DFT results

1. gas-phase conversion of WO2Cl2 to WO2BrCl via protonolysis by HBr with release of HCl: ωB97X-D3(BJ) entropy of activation at 298 K and 1 bar (singlet pathway, from separated reactants) -148.0 J/(mol K), ΔE_ZPE (singlet TS minus separated reactants) -2.3 kJ mol⁻¹
2. gas-phase conversion of Ti(CH3)Cl3 to TiCl3I via protonolysis by HI with release of CH4: ωB97X-D3(BJ) entropy of activation at 298 K and 1 bar (singlet pathway, from separated reactants) -150.9 J/(mol K), ΔE_ZPE (singlet TS minus separated reactants) 3.3 kJ mol⁻¹
3. gas-phase protolysis SiH(N(CH3)2)3 + CH3OH → SiH(N(CH3)2)2(OCH3) + HN(CH3)2: ωB97X-D3(BJ) entropy of activation at 298 K and 1 bar (singlet pathway, from separated reactants) -178.9 J/(mol K), ΔE_ZPE (singlet TS minus separated reactants) -0.4 kJ mol⁻¹
4. gas-phase conversion of Ta(CH3O)2Cl3 to Ta(CH3O)3Cl2 via protonolysis by CH3OH with release of HCl: ωB97X-D3(BJ) entropy of activation at 298 K and 1 bar (singlet pathway, from separated reactants) -160.5 J/(mol K), ΔE_ZPE (singlet TS minus separated reactants) -7.8 kJ mol⁻¹
5. the gas-phase ligand exchange MoI4 + SiCl4 → MoClI3 + SiCl3I: ωB97X-D3(BJ) triplet-path activation entropy from the free reactants (298 K, 1 bar) -171.2 J/(mol K), zero-point correction to the triplet barrier height measured from the separated reactants 1.6 kJ mol⁻¹
6. gas-phase conversion of Ti(OH)3Br to Ti(OH)4 via protonolysis by H2O with release of HBr: ωB97X-D3(BJ) entropy of activation at 298 K and 1 bar (singlet pathway, from separated reactants) -152.7 J/(mol K), ΔE_ZPE (singlet TS minus separated reactants) -4.2 kJ mol⁻¹
7. Br + SiH2I2 → HBr + SiHI2 (abstraction, gas phase): ωB97X-D3(BJ) entropy of activation at 298 K and 1 bar (doublet pathway, from separated reactants) -102.1 J/(mol K), ZPE correction to the doublet barrier height measured from the isolated reactants -14.2 kJ mol⁻¹
8. gas-phase protolysis Pt(MeCp)(CH3)3 + (CH3)2NNH2 → Pt(CH3N(CH3)NH)(MeCp)(CH3)2 + CH4: ωB97X-D3(BJ) entropy of activation at 298 K and 1 bar (singlet pathway, from separated reactants) -210.8 J/(mol K), ΔE_ZPE (singlet TS minus separated reactants) -7.4 kJ mol⁻¹
9. CpRu(CO)2Et + BCl3 → CpRu(CO)2Cl + BCl2CH2CH3 exchange in the gas phase: ωB97X-D3(BJ) entropy of activation at 298 K and 1 bar (singlet pathway, from separated reactants) -180.7 J/(mol K), ΔE_ZPE (singlet TS minus separated reactants) 1.1 kJ mol⁻¹
10. IrCl3 + (CH3)3CNH2 → Ir((CH3)3CNH)Cl2 + HCl (protonolysis, gas phase): ωB97X-D3(BJ) triplet-path activation entropy from the free reactants (298 K, 1 bar) -176.9 J/(mol K), zero-point correction to the triplet barrier height measured from the separated reactants -9.6 kJ mol⁻¹
11. oxidative addition RhCl(PF3)(g) + CH3OH(g) → RhH(CH3O)Cl(PF3)(g): ωB97X-D3(BJ) triplet-path activation entropy from the free reactants (298 K, 1 bar) -144.1 J/(mol K), zero-point correction to the triplet barrier height measured from the separated reactants -10.9 kJ mol⁻¹
12. the gas-phase protolysis Ta((CH3)3CN)(N(CH3)2)3 + H2O2 → Ta((CH3)3CN)(N(CH3)2)2(OOH) + HN(CH3)2: ωB97X-D3(BJ) entropy of activation at 298 K and 1 bar (singlet pathway, from separated reactants) -184.4 J/(mol K), ΔE_ZPE (singlet TS minus separated reactants) 1.0 kJ mol⁻¹
13. gas-phase ligand exchange SiH2I2 + Al(N(CH3)2)3 → SiH2IN(CH3)2 + Al(N(CH3)2)2I: ωB97X-D3(BJ) entropy of activation at 298 K and 1 bar (singlet pathway, from separated reactants) -182.3 J/(mol K), ΔE_ZPE (singlet TS minus separated reactants) 2.1 kJ mol⁻¹
14. gas-phase abstraction reaction Al(CH3CH(CH3)O)(CH3)2 + F → Al(CH3C(CH3)O)(CH3)2 + HF: ωB97X-D3(BJ) entropy of activation at 298 K and 1 bar (doublet pathway, from separated reactants) -147.4 J/(mol K), ZPE correction to the doublet barrier height measured from the isolated reactants -9.3 kJ mol⁻¹
15. gas-phase abstraction Pt(CH3)3Cp + NH2 → Pt(CH2)(CH3)2Cp + NH3: ωB97X-D3(BJ) entropy of activation at 298 K and 1 bar (doublet pathway, from separated reactants) -145.6 J/(mol K), ZPE correction to the doublet barrier height measured from the isolated reactants -1.5 kJ mol⁻¹
16. the gas-phase protolysis SiH2I2 + CH3CH2OH → SiHI2OCH2CH3 + H2: ωB97X-D3(BJ) entropy of activation at 298 K and 1 bar (singlet pathway, from separated reactants) -174.1 J/(mol K), ΔE_ZPE (singlet TS minus separated reactants) -5.3 kJ mol⁻¹
17. ligand redistribution Si(CH2CH3)2(CH3)2(g) + Zn(C2H5)2(g) → Si(CH2CH3)3(CH3)(g) + Zn(C2H5)(CH3)(g): ωB97X-D3(BJ) entropy of activation at 298 K and 1 bar (singlet pathway, from separated reactants) -217.7 J/(mol K), ΔE_ZPE (singlet TS minus separated reactants) 6.1 kJ mol⁻¹
18. gas-phase Rh(hfac)(CO)2 + CH4 oxidative addition yielding RhH(hfac)(CH3)(CO)2, hfac: hexafluoroacetylacetonate: ωB97X-D3(BJ) entropy of activation at 298 K and 1 bar (singlet pathway, from separated reactants) -118.6 J/(mol K), ΔE_ZPE (singlet TS minus separated reactants) -4.5 kJ mol⁻¹
19. the gas-phase protolysis SiHCl2OH + H2O → SiHCl(OH)2 + HCl: ωB97X-D3(BJ) entropy of activation at 298 K and 1 bar (singlet pathway, from separated reactants) -161.6 J/(mol K), ΔE_ZPE (singlet TS minus separated reactants) 8.3 kJ mol⁻¹
20. the gas-phase protolysis SiI2(CH3)(N(CH3)2) + HI → SiI3N(CH3)2 + CH4: ωB97X-D3(BJ) entropy of activation at 298 K and 1 bar (singlet pathway, from separated reactants) -157.7 J/(mol K), ΔE_ZPE (singlet TS minus separated reactants) 8.8 kJ mol⁻¹
21. gas-phase abstraction NbH3Cp2 + CH3 → NbH2Cp2 + CH4: ωB97X-D3(BJ) entropy of activation at 298 K and 1 bar (doublet pathway, from separated reactants) -124.6 J/(mol K), ZPE correction to the doublet barrier height measured from the isolated reactants 3.5 kJ mol⁻¹
22. gas-phase protolysis Pt(CH3)2(NH2)Cp + NH3 → Pt(CH3)(NH2)2Cp + CH4: ωB97X-D3(BJ) entropy of activation at 298 K and 1 bar (singlet pathway, from separated reactants) -155.2 J/(mol K), ΔE_ZPE (singlet TS minus separated reactants) -6.5 kJ mol⁻¹
23. the gas-phase insertion SiCl4 + GeH2 → GeH2ClSiCl3: ωB97X-D3(BJ) entropy of activation at 298 K and 1 bar (singlet pathway, from separated reactants) -147.2 J/(mol K), ΔE_ZPE (singlet TS minus separated reactants) 8.3 kJ mol⁻¹
24. gas-phase protolysis Ti(N(CH3)2)3Cp + HI → Ti(N(CH3)2)3I + CpH: ωB97X-D3(BJ) entropy of activation at 298 K and 1 bar (singlet pathway, from separated reactants) -152.5 J/(mol K), ΔE_ZPE (singlet TS minus separated reactants) 12.7 kJ mol⁻¹